DFT results

| compound | system | functional | remark | computed mean energy of the lowest Ti d level in the gap (above the valence band edge) [eV] | computed bottom of the lowest Ti d level in the gap (above the valence band edge) [eV] | computed top of the lowest Ti d level in the gap (above the valence band edge) [eV] | filling of the lowest Ti d level in the gap [%] | share on Ti of the lowest Ti d level in the gap [%] |
|---|---|---|---|---|---|---|---|---|
| zinc-blende SiC (3C, F-43m) with 6.25% Ti substitution on the C sublattice (3.0×10²¹ dopants/cm³) | non-SOC calculation, ordered array of charge-neutral dopants, undoped r2SCAN cell parameters, dopant point group 3m | HSE06 on r2SCAN geometries | not checked against measurements; the valence band edge is ill-defined | 1.16 | 0.91 | 1.49 | 100 | 45 |